Calculated properties

Ag2CaI4 in C2/m | DFT (LDA) | computed direct gap Eg,dir: 1.957 eV
LuScTa2O8 in P2 | hybrid DFT (HSE06) | computed direct gap Eg,dir: 5.786 eV
Bi8O8Te3S in P4/mmm | hybrid DFT (HSE06) | computed direct gap Eg,dir: 1.294 eV
HgO in P3221, +1% uniaxial strain along [11-20] | r2SCAN+D4 | computed direct gap Eg,dir: 1.865 eV